r2SCAN+rVV10 gives trigonal Cu6Br5Cl (space group P3m1) an in-plane (ab) electron effective mass of 0.34 m_e and a c-axis electron effective mass of 0.25 m_e.
r2SCAN+rVV10 gives orthorhombic Sc2S2ICl (space group Pmm2) an electron effective mass along the b axis of 1.3 m_e, an electron effective mass along [100] of 2.3 m_e and a c-axis electron effective mass of 2.8 m_e.
r2SCAN+rVV10 gives orthorhombic Rb2KLiTe2 (space group Ibam) an electron effective mass along [100] of 0.25 m_e, an electron effective mass along the b axis of 0.28 m_e and a c-axis electron effective mass of 0.31 m_e.
r2SCAN gives RbTbP4O12 (space group P21/c) an electron effective mass at 13° from c* of 0.52 m_e, an electron effective mass along the b axis of 0.54 m_e and an effective mass of electrons at an angle of 13° to the crystallographic a axis of 0.57 m_e.
r2SCAN+rVV10 gives monoclinic AgHI (space group C2/m) an effective mass of electrons at an angle of 4° to the crystallographic a axis of 0.44 m_e, an electron effective mass along the b axis of 0.47 m_e and an electron effective mass at 4° from c* of 2.6 m_e.
r2SCAN predicts that orthorhombic AgInGeS3 (space group Cmcm) has an electron effective mass along [100] of 0.22 m_e, a c-axis electron effective mass of 0.77 m_e and an electron effective mass along the b axis of 1.4 m_e.
r2SCAN gives trigonal La3Ga3Al2SnO14 (space group P321) an in-plane (ab) electron effective mass of 0.48 m_e and a c-axis electron effective mass of 0.46 m_e.
r2SCAN predicts that trigonal BiNiIO6 (space group P-31c) has an in-plane (ab) electron effective mass of 0.99 m_e and a c-axis electron effective mass of 0.79 m_e.
r2SCAN predicts that TlCr2PaO8 (space group C2/m) has an electron effective mass along [100] of 1.7 m_e, an electron effective mass along the b axis of 2.8 m_e and a c-axis electron effective mass of 47 m_e.
r2SCAN+rVV10 predicts that trigonal Pb4I3Br5 (space group P3m1) has an in-plane (ab) electron effective mass of 0.37 m_e.
r2SCAN+rVV10 predicts that orthorhombic BaMg2MnSe4 (space group Cmcm) has an electron effective mass along [100] of 0.60 m_e, an electron effective mass along the b axis of 1.2 m_e and a c-axis electron effective mass of 1.4 m_e.
r2SCAN+rVV10 gives trigonal BeS (space group P-3m1) an in-plane (ab) electron effective mass of 0.36 m_e and a c-axis electron effective mass of 5.2 m_e.